Formula	Space group	Method	Result
ordered Sn₀.₅Si₀.₅O₂	Cmmm, No. 65	GW (G0W0 from PBE)	theoretical energy gap 4.1 eV
ordered W₀.₂Mo₀.₈	I4/mmm, No. 139	r2SCAN meta-GGA	density of states within about 0.2 eV of the Fermi energy 0.828 states/eV per atom
TaVSe₅ (tantalum vanadium selenide)	I4mm, No. 107	DFT (PBE)	density of states within about 0.2 eV of the Fermi energy 0.700 states/eV per atom
HgPbF₆ (mercury lead fluoride)	P4/mmm, No. 123	PBE+D3(BJ)	formation energy from the elements -1.6 eV/atom